At the r²SCAN-D4/SMD//B3LYP-D4 level, the aqueous reaction HF + C6H10O3Si2 (SMILES O[Si](O)(O[SiH3])c1ccccc1) → SiH3(OH) + C6H7FO2Si (SMILES O[Si](O)(F)c1ccccc1) (undissociated species, c = 1 mol/L, pure H2O as implicit solvent only) (remark: checked against only a few measurements; the continuum hydrates HF too weakly) shows a Gibbs energy of reaction at 25 °C of -31.9 kJ/mol.